| formula | space group | functional | formation energy [eV per atom] |
|---|---|---|---|
| Rh$_4$Ge$_3$Sb | Pm | r²SCAN | -0.55 |